DFT results

wurtzite GaN [P63mc], Be on Ga's site next to Fe on Ga's site by HSE06 → pairing energy (energy released on pairing) for EF at the VBM 0.25 eV, pairing energy (energy released on pairing) for EF at midgap 0.01 eV, pairing energy (energy released on pairing) for EF at the CBM -0.41 eV, pairing energy (energy released on pairing) for neutral pair from neutral constituents 0.23 eV
tetragonal germanium(IV) oxide, complex formed by fluorine substituting for oxygen and a germanium vacancy by r²SCAN (remark: the host may rearrange around F_O–v_Ge(0); F_O–v_Ge can rearrange into a lower defect; the host may rearrange around v_Ge(-1); v_Ge can rearrange into a lower defect) → pairing energy (energy released on pairing) for F_O (q = +1) + V_Ge (q = -1) -> (F_O-V_Ge) (q = 0) 1.76 eV